Calculated properties

Calculations on HgMg3Se2Te2 in Cmm2, #35 with mBEEF yield an atomic volume of 30.4 A^3/atom.